Calculated properties

When Ta5Mo2 in R-3m is calculated with DFT-PBEsol, the ρ(300 K) is 13.7 uOhm cm.

We ran DFT-PBEsol on HfZrPd4 in Cmmm and found that its volume is 16.6 Å^3/atom.

When VFeF6 in R-3 is calculated with DFT-PBEsol, the S-wave velocity of the polycrystalline material is 2.842 km/s and the Debye temperature from elastic wave velocities is 381.0 K.

When Ga4PAs2Sb in P-4m2 is calculated with DFT-HSE06, the volume is 23.7 Å^3/atom.

We ran DFT-r2SCAN on CuAu5 in P-62m (at the lattice parameters of Au5Ag) and found that its calculated bandgap is 0.00 eV.

We ran MS0 on Bi2Ti4Sb5As in Amm2 (+1.2% isotropic strain within the (010) plane) and found that its mean density of states in a window of roughly ±0.4 eV centred on E_F is 0.434 states/eV per atom.

When Ce2O2S in P-3m1 is calculated with DFT-PBEsol (remark: without LO-TO splitting), the highest-frequency Γ mode without LO–TO splitting is 364 cm^-1.

When ZnCs2Cl2Br2 in I4/mmm is calculated with DFT-r2SCAN, the volume is 33.4 Å^3/atom.

We ran DFT-r2SCAN on Pd9Al2In in Immm and found that its volume is 15.0 Å^3/atom.

When NaLiZn2I6 in Cm is calculated with DFT-r2SCAN, the calculated minimum direct band gap is 3.033 eV.

We ran GAM on GeSi7 in Pmm2 (+1% uniaxial deformation along [001]) and found that its strain-induced change in total energy is 0.689 meV atom⁻¹ and its applied uniaxial stress (σ > 0 for tension) is 1.341 GPa.

We ran r2SCAN+rVV10 on Cu2Y2Te in P-6m2 and found that its heat of formation is -0.80 eV per atom.

When InZr4MgC2 in P-6m2 is calculated with r2SCAN+rVV10, the calculated bandgap is 0.00 eV.

When AuZn2Ga in R3m is calculated with MS-PBEl, the mean density of states in a window of roughly ±0.2 eV centred on E_F is 0.291 states/eV per atom.

When HfAlC2 in P4/mmm is calculated with DFT-HSE06, the elastic modulus C13 is 105.4 GPa, the elastic modulus C33 is 335.5 GPa, the elastic modulus C44 is 73.66 GPa, the ν (Hill average) is 0.283, the speed of sound (longitudinal, polycrystalline) is 6.357 km/s and the S-wave velocity of the polycrystalline material is 3.499 km/s.

We ran HISS on IrY2Si in Amm2 (-2% uniaxial deformation along [001]) and found that its mean density of states in a window of roughly ±0.2 eV centred on E_F is 0.447 states/eV per atom, its mean Fermi velocity ⟨v_F⟩ is 4.146 10⁵ m/s, its strain-induced change in total energy is 2.437 meV atom⁻¹ and its applied uniaxial stress (σ > 0 for tension) is -1.772 GPa.

We ran DFT-r2SCAN on HfPdAgGa in F-43m and found that its calculated density is 11.42 g/cm^3, its mean nearest-neighbour (NN) spacing is 2.795 Å, its lattice constant a is 6.455 Å and its average distance from the Ag site to its 8 nearest neighbors is 2.795 Å.

We ran DFT-HSE06 on SnHf3 in Pm-3n and found that its mean density of states in a window of roughly ±0.2 eV centred on E_F is 0.950 states/eV per atom.

When Mg2Rb2AsSb in P4mm is calculated with DFT-PBEsol, the heat of formation is -0.61 eV per atom.

When Sr5Se4Te in I4/m is calculated with DFT-HSE06 (remark: without LO-TO splitting), the highest-frequency Γ mode without LO–TO splitting is 166 cm^-1.

We ran r2SCAN+SOC on In2Ir2B in Immm (P = 4.5 GPa) and found that its calculated bandgap is 0.00 eV.

When Hf3S2SeTe3 in R3 is calculated with rVV10, the heat of formation is -1.15 eV per atom.

We ran DFT (LDA) on MoZrSe4 in C2/m and found that its net magnetic moment μ is 0.00 μB per atom.

We ran DFT-r2SCAN on Li2TiF6 in P-31m (on the lattice of Li2HfF6) and found that its mean nearest-neighbour (NN) spacing is 1.934 Å and its average distance from the Ti site to its 6 nearest neighbors is 1.896 Å.